| Formula | Theory | Relative energy (starting structure = 0) [eV] |
|---|---|---|
| Si: the Si(001) surface with 1 C, 2 F and 1 H added, and 1 Si removed, structure fe9daf | PBEsol | -0.34 |